1. Ti5W3 in Cmmm: r2SCAN meta-GGA crystallographic density D_x 10.15 g/cm³, average nearest-neighbour interatomic distance 2.712 angstrom, lattice constant a 6.660 angstrom, unit-cell parameter b 8.820 angstrom, cell parameter along the c axis 4.406 angstrom, mean distance between the Ti site and its first-shell neighbors 2.875 angstrom
2. AuBa₂As in R3m: r2SCAN meta-GGA crystallographic density D_x 5.944 g/cm³, average nearest-neighbour interatomic distance 3.299 angstrom, lattice constant a 4.711 angstrom, cell parameter along the c axis 23.83 angstrom, d_min(Au–any atom) 3.493 angstrom
3. AlCu₂ in Cmc2₁: r2SCAN meta-GGA crystallographic density D_x 6.670 g/cm³, average nearest-neighbour interatomic distance 2.524 angstrom, lattice constant a 2.666 angstrom, unit-cell parameter b 8.394 angstrom, cell parameter along the c axis 6.856 angstrom, mean distance between the Cu site and its first-shell neighbors 2.586 angstrom
4. half-Heusler YPdSb in F-43m, -1.2% biaxial strain in the (001) plane: r2SCAN meta-GGA crystallographic density D_x 7.502 g/cm³, average nearest-neighbour interatomic distance 2.836 angstrom, distance from palladium to the closest atom in its first coordination shell 2.836 angstrom, distance from palladium to the furthest atom in its first coordination sphere 2.836 angstrom, ε_⊥ (normal to the (001) plane) 1.075 %
5. Mg₃HgSTe₃ in P3m1: r2SCAN meta-GGA crystallographic density D_x 4.573 g/cm³, average nearest-neighbour interatomic distance 2.671 angstrom, lattice constant a 4.468 angstrom, cell parameter along the c axis 14.46 angstrom, average Mg-site bond length (4 nearest neighbors) 2.709 angstrom
6. VAuGa2 in P4/mmm: r2SCAN meta-GGA crystallographic density D_x 10.58 g/cm³, average nearest-neighbour interatomic distance 2.692 angstrom, lattice constant a 2.738 angstrom, cell parameter along the c axis 8.110 angstrom, average Au-site bond length (12 nearest neighbors) 2.869 angstrom
7. InGaAl2Sb3As in Cm: GGA-PBEsol crystallographic density D_x 6.143 g/cm³, average nearest-neighbour interatomic distance 2.732 angstrom, lattice constant a 13.94 angstrom, unit-cell parameter b 3.870 angstrom, cell parameter along the c axis 6.951 angstrom, lattice angle β of the conventional cell 101.9 °
8. BeLiP in P6̄m2: r2SCAN meta-GGA crystallographic density D_x 2.075 g/cm³, average nearest-neighbour interatomic distance 2.352 angstrom, lattice constant a 3.809 angstrom, cell parameter along the c axis 2.990 angstrom, average Be-site bond length (12 nearest neighbors) 2.659 angstrom; vs measured: BeLiP (anti-PbFCl type, P4/nmm): density = 1.98 g/cm³
9. Pd₂BaSb in R3̄m: r2SCAN meta-GGA crystallographic density D_x 7.596 g/cm³, average nearest-neighbour interatomic distance 2.846 angstrom, lattice constant a 4.652 angstrom, cell parameter along the c axis 16.51 angstrom, average Ba-site bond length (14 nearest neighbors) 3.620 angstrom
10. Cd₃ZnS₂Se₂ in R3m: r2SCAN meta-GGA crystallographic density D_x 6.308 g/cm³, average nearest-neighbour interatomic distance 2.713 angstrom, lattice constant a 3.866 angstrom, cell parameter along the c axis 38.11 angstrom, average Zn-site bond length (6 nearest neighbors) 2.647 angstrom
11. SnMn₂O₄ in Cmmm: r2SCAN meta-GGA crystallographic density D_x 5.486 g/cm³, average nearest-neighbour interatomic distance 2.114 angstrom, lattice constant a 6.223 angstrom, unit-cell parameter b 9.013 angstrom, cell parameter along the c axis 3.158 angstrom, mean distance between the O site and its first-shell neighbors 2.183 angstrom
12. Ta₄SbC₂As in P6̄m2: r2SCAN meta-GGA crystallographic density D_x 13.09 g/cm³, average nearest-neighbour interatomic distance 2.356 angstrom, lattice constant a 3.348 angstrom, cell parameter along the c axis 12.34 angstrom, average Sb-site bond length (12 nearest neighbors) 3.122 angstrom